Computed values

With r2SCAN+rVV10, we obtain for LiBaInAs2 [P21/c] a ΔHf of -1.0 eV atom⁻¹. Calculations on Ge2 La1 Re4 [Cmmm] with r²SCAN yield a ΔHf of -0.3 eV atom⁻¹. Calculations on Au2 Sn1 [Cmcm] with r²SCAN yield a ΔHf of -0.1 eV atom⁻¹. With r²SCAN, we obtain for Se1 Te1 Ti1 [F-43m] a ΔHf of -1.0 eV atom⁻¹. With r2SCAN+D4, we obtain for Br1 Nb1 Se1 [C2/m] a ΔHf of -1.1 eV atom⁻¹. Calculations on SrSnF4 [P4/nmm] with r2SCAN+rVV10 yield a ΔHf of -3.3 eV atom⁻¹. Calculations on Hg3 Mg4 Pb1 [Im-3m] with r²SCAN yield a ΔHf of -0.2 eV atom⁻¹. With r2SCAN+rVV10, we obtain for Lu2GeTe4 [Fd-3m] a ΔHf of -1.0 eV atom⁻¹.